According to r2SCAN, the (0001) surface of ZnGeTeO6 in No. 149 has an adsorption energy of whole H2O in the try's functional of -1.07 eV. According to r2SCAN, the (110) surface of La3AlO6 in No. 36 has an adsorption energy of whole H2O in the try's functional of -1.19 eV. According to r2SCAN, the (0001) surface of Tm6NpO12 in No. 148 has an adsorption energy of whole H2O in the try's functional of -0.89 eV. At the r2SCAN level, the (110) surface of HgGaAlO4 in No. 74 shows an adsorption energy of whole H2O in the try's functional of -0.83 eV.